DFT results

TlIrKH7 (space group Cm) / DFT-r2SCAN / formation energy -0.20 eV/atom